Simulation summary

According to RPBE on rescaled r²SCAN geometries, one chlorine atom captured by a single vacancy in Hf [P6₃/mmc] (Cl in 5-fold Hf coordination) (remark: not checked against measurements) has an interstitial Cl–vacancy binding energy without zero-point correction (positive = attractive) of 1.15 eV and a trapping energy of interstitial chlorine at the vacancy (positive if trapping is favourable, including r2SCAN zero-point energy) of 1.17 eV.
At the RPBE on rescaled r²SCAN geometries level, the bound Cl–vacancy pair, with the vacancy on the N site, in Nb₂N (niobium nitride) [P3̄1m] (lowest in energy of the symmetry-distinct N sites, Cl–Nb coordination number 6) (remark: not checked against measurements; the lowest interstitial has a host atom off its site, which may take a high barrier to reach; in the undisturbed crystal it would dissolve less, bind to vacancies more strongly and perhaps move faster) shows an interstitial Cl–vacancy binding energy without zero-point correction (positive = attractive) of 2.17 eV and a trapping energy of interstitial chlorine at the vacancy (positive if trapping is favourable, including r2SCAN zero-point energy) of 2.17 eV.
According to r²SCAN+rVV10 on rescaled r²SCAN geometries, the bound Cl–vacancy pair, with the vacancy on the C site, in W₂C (tungsten carbide) [P3̄1m] (symmetry-distinct C site of lowest energy, 6 Cl–W and 7 Cl–C contacts) (remark: not checked against measurements; includes the vacancy's move to another kind of site) has an interstitial Cl–vacancy binding energy without zero-point correction (positive = attractive) of 0.95 eV and a trapping energy of interstitial chlorine at the vacancy (positive if trapping is favourable, including r2SCAN zero-point energy) of 0.95 eV.
According to r²SCAN, Cl trapped at a vacancy of Hf in HfB2 [P6/mmm] (Cl next to 4 B and 2 Hf) (remark: not checked against measurements) has an interstitial Cl–vacancy binding energy without zero-point correction (positive = attractive) of 7.57 eV and a binding energy Eb between the vacancy and the Cl interstitial (zero-point vibrations included, positive if binding is favourable) of 7.62 eV.
At the r²SCAN+rVV10 on rescaled r²SCAN geometries level, the bound Cl–vacancy pair, with the vacancy on the N site, in VN (vanadium nitride) [P6̄m2] (Cl coordination: 6 V + 8 N) (remark: not checked against measurements; the lowest interstitial has a host atom off its site, which may take a high barrier to reach; in the undisturbed crystal it would dissolve less, bind to vacancies much more strongly and perhaps move faster; the small cell strains the interstitial, raising its energy) shows an interstitial Cl–vacancy binding energy without zero-point correction (positive = attractive) of 8.44 eV and a trapping energy of interstitial chlorine at the vacancy (positive if trapping is favourable, including r2SCAN zero-point energy) of 8.44 eV.